First-principles data

compound & symmetry & method & result \\
\hline
Rb2Zn(SeO4)2·6H2O & P21/c & r2SCAN meta-GGA & size of the Zn NMR quadrupolar coupling CQ 10.3 MHz; maximum zinc nuclear quadrupole resonance (NQR) frequency 3.07 MHz; zz component of the Se electric-field-gradient tensor in its principal axis system -1.45 ×10²¹ V/m²; selenium electric field gradient (EFG) asymmetry parameter 0.76 \\
monoclinic BaSr₂LaSe₄ & P2/m & r2SCAN+rVV10 & size of the La NMR quadrupolar coupling CQ 7.71 MHz; maximum lanthanum nuclear quadrupole resonance (NQR) frequency 1.61 MHz \\